Simulation summary

compound  space group  system  theory  remark  result
tetragonal (P42/nmc) HfO2 with Al on 12.5% of the cation sites, Ti on 6.25% of the cation sites and compensating vacancies on 3.12% of the O sites  -  stress-free, one quasi-random Hf26Al4Ti2O62 cell  DFT-r2SCAN  the same calculation in r2SCAN+rVV10 missed its lab check; the polar phase is strongly distorted; the tetragonal cell is distorted, and is tetragonal only on average  ΔE relative to the polar Pca2_1 phase -46.2 meV per formula unit
zinc-blende CdS  -  N_i  DD-RSH-CAM  a lower state may be missing; this method missed its lab check on levels  ZPL position for hole capture by a center of charge 0 1.85 eV; E_rel (h⁺ capture at q = 0) 0.76 eV; average phonon energy for hole capture in charge state 0 62 meV; classical barrier for nonradiative hole capture in charge state 0 0.39 eV; photoluminescence peak energy for radiative recombination of a valence-band hole with the defect in charge state 0 1.09 eV; emission FWHM at 300 K for hole capture in charge state 0 0.56 eV
In-Ga-Zn oxide (amorphous, 2:2:1 metal atomic ratio)  -  O atom (neighbours Ga at 1.87 Å (which has 5 O), Zn at 1.94 Å (4 O), In at 2.19 Å (6 O)), quenched structure 4, no defects, broadening of 1 eV, energy axis shifted so the ZnO peak matches experiment  r2SCAN with a full core hole  not checked against measurements; a learned potential made the glass  peak absorption cross section at the oxygen K edge (1st peak out of 2) 0.83 Mb; O K-edge absorption cross section at the 2nd of 2 peaks 0.80 Mb
In-Ga-Zn oxide (amorphous, 10:1:1 metal atomic ratio)  -  In atom (neighbours O at 2.06, 2.10, 2.15, 2.23 and 2.33 Å; nearest metal In at 2.96 Å; 2.34 Å from the defect) at an O vacancy (charge +1; the missing O was bonded to 2 In and 1 Ga; nearest metals Ga at 2.0 Å, In at 2.3 Å, In at 2.7 Å, Zn at 3.6 Å and Ga at 3.8 Å)  HSE06 on r2SCAN geometries  a learned potential made the glass; this form is never the stable one in HSE06  s-like net spin within the atom's PAW radius 0.017 electrons; p-orbital spin population in the atom's PAW sphere 0.019 electrons; d spin density integrated over the atom's PAW sphere 0.006 electrons
Ba3Pt4Al4  Cmcm  r2SCAN structure, axes b < a < c  DFT-HSE06  -  ⟨vF⟩ 4.58 ×10⁵ m/s
Si(001)-(2×1):H surface (termination intact outside the sites involved)  -  band of the rock of SiH2 bonded to Cl and Sn (one mode per cell) at the reacting site after the step SiH2Cl2(g) → SiH2Cl* + Cl* (at the two atoms of one dimer (bare Si and bare Sn)), simulation cell of 2.4 nm²  rev-vdW-DF2  not checked against measurements; the product may have lower forms  infrared intensity per cell for polarization perpendicular to the surface 0.1 km/mol
the aqueous half-reaction [RuO2F(OH)(H2O)] + H2O + 2 e⁻ ⇌ [RuF(OH)5]²⁻  -  -  r2SCAN-D4/SMD//B3LYP-D4 with no outer waters and a literature proton hydration energy  the same calculation in ωB97M-V/SMD missed its lab check; the method's mean absolute error on like measurements is 0.26 V; a species may have a lower form  standard-state reduction potential referenced to SHE 0.30 V
an isolated pair of neutral Be and Zn atoms  -  lowest electronic state found, spin-unrestricted  scalar-relativistic Hartree-Fock  unlike r2SCAN's  twice the total spin projection (2S_z) at 1.8 Å 2
Ni2In-type AlZr2  -  r2SCAN-relaxed structure  LAK  -  ⟨vF⟩ 3.94 ×10⁵ m/s
low-density amorphous InGaZnO4 (5.24 g/cm³)  -  O atom (neighbours Zn at 2.04 Å (which has 4 O), In at 2.08 Å (5 O), In at 2.14 Å (5 O), In at 2.16 Å (6 O)), quenched structure 4, no defects, broadening of 1 eV, energy axis shifted so the ZnO peak matches experiment  r2SCAN with a full core hole  not checked against measurements; a learned potential made the glass  peak absorption cross section at the oxygen K edge (1st peak out of 2) 1.02 Mb; O K-edge absorption cross section at the 2nd of 2 peaks 0.87 Mb
one N2 molecule on free-standing monolayer h-BN with a ten-atom hole (two fused rings) whose 8 rim atoms each carry one H  -  at the top of the barrier to passing through, sides of the relaxed defect inequivalent, one called upper  r2SCAN+rVV10  -  height of its centre of mass above the sheet's mid-plane 0.03 Å; in-plane radial distance r of the center of mass from the defect center 0.18 Å; acute angle between the molecule's axis and the sheet's normal 23 degrees; q_Bader(molecule) -0.01 e; shortest N(molecule)–H(sheet) distance 2.42 Å; N-N bond length in the molecule 1.099 Å
gas-phase dissociation guan⁻ → (CH3)2NCNCH(CH3)2 + NiPr⁻  -  parent molecule: the neutral radical of the N,N'-diisopropyl-2-dimethylamidoguanidinato ligand  ωB97M-V//ωB97X-D3(BJ)  not checked against measurements  energy of dissociation at 0 K 5.08 eV
gallium zinc oxide (amorphous, 1 Ga per 1 Zn)  -  Ga atom (bonded to 4 O; 3.38 Å from the defect) at interstitial H (charge -1; as H on metal; nearest metals Zn at 1.7 Å, Zn at 1.8 Å, Ga at 2.5 Å, Zn at 3.1 Å and Ga at 3.3 Å)  DFT-r2SCAN  not checked against measurements; a learned potential made the glass; usually not the lowest form at this charge; without the cell's charged background, about 0.2 eV higher per unit of positive charge; with the core hole its sign may differ  initial-state Ga 1s binding energy relative to the average for gallium in the defect-free film -0.43 eV; change in the atom's initial-state Ga 1s binding energy on introducing the defect -0.04 eV
A15 Mo3Ge  -  -  r2SCAN + Boltzmann transport with electron-phonon scattering  this method missed its lab check  electron-phonon resistivity ρe-ph at T = 295 K 15.2 micro-ohm cm; electron mean free path λ at 295 K, from the ρλ product and the phonon-limited resistivity 6.20 nm
monoclinic ZrO2  P21/c  In migration by the interstitial mechanism, path: the lowest for long-range travel within one plane, charge +1  DFT-r2SCAN  a rival form or path lies close; not checked against measurements  migration volume ΔVm = ∂Em/∂P 4.6 Å^3; ∂Em/∂ε_biax in the (001) plane, tensile strain positive 63 meV/%; strain derivative of the migration barrier for uniaxial stress along [100] (tensile strain positive) 47 meV/%
zinc-blende GaSb  F-43m  Si_Sb, q = -1  DFT-r2SCAN  -  Si–Ga distance to the 4 nearest Ga neighbors 2.43 Å; Si–Ga stretching force constant for the 4 nearest Ga neighbors 6.3 eV/Å²